{"formula": "P₂H₄I₃", "sg": "C2/c", "xc": "r²SCAN+rVV10", "small-sphere absorption in water over the 400–700 nm range [μm²/μm³]": 20, "small-sphere absorption in water over the 700–1350 nm range [μm²/μm³]": 0.53}
{"formula": "thallium aluminum sulfide (TlAlS₂)", "sg": "C2/c", "xc": "r²SCAN+rVV10", "band gap pressure coefficient [meV/GPa]": -77.3, "theoretical volumetric deformation potential of the energy gap [eV]": 3.10, "theoretical direct band gap deformation potential ∂E_g,dir/∂ln V [eV]": 2.89, "bulk modulus [GPa]": 40.1}
{"formula": "intermetallic Li₂AgSn₂", "sg": "I4₁/amd", "xc": "r²SCAN", "first-neighbor distance r(Li–Ag) [angstrom]": 2.74, "first-neighbor distance r(Ag–Sn) [angstrom]": 2.78}
{"formula": "CsPmMgTe3", "sg": "P21/m", "xc": "r²SCAN+rVV10 shifted to the HSE06 gap", "remark": "4f levels left out", "theoretical offset of the absorption onset above the band gap [eV]": 0.34, "energy at which direct absorption first reaches 10 per micrometre [eV]": 2.87, "coefficient of direct absorption for 589 nm light [per μm]": 0.00, "photovoltaic efficiency limit of a 0.5 μm film from direct optical transitions [%]": 8.7}